Formula	Symmetry	System	Functional	Result
4H-SiC	P63mc	Be on Si's site, 4H polytype, charge 0, spin 1, on the hexagonal site of Si, about Cs symmetry, nucleus: Be with 3 C at 1.77 to 2.06 Å, part of the defect, 2.06 Å from the atom with the most spin	DD-PBE0 on HSE06 geometries	A<sub>iso</sub>(⁹Be) 3.44 MHz; axial hyperfine constant (A∥ − a<sub>iso</sub>)/2 of the ⁹Be nucleus 0.75 MHz; e²qQ/h (⁹Be) -1.29 MHz; atomic spin population (Voronoi partitioning) 0.117 electrons
h-BN	-	beryllium atom occupying a boron lattice site next to a beryllium atom occupying a boron lattice site (Be<sub>B</sub>–Be<sub>B</sub>), at the measured lattice, charge 0, spin 1, about C1 symmetry, nucleus: Be with 3 N at 1.55 to 1.59 Å, part of the defect, 1.59 Å from the atom with the most spin	HSE	A<sub>iso</sub>(⁹Be) 2.46 MHz; axial hyperfine constant (A∥ − a<sub>iso</sub>)/2 of the ⁹Be nucleus -0.86 MHz; e²qQ/h (⁹Be) 2.40 MHz; asymmetry parameter η 0.29; atomic spin population (Voronoi partitioning) 0.015 electrons; s-projected spin magnetization within the atom's PAW sphere -0.003 electrons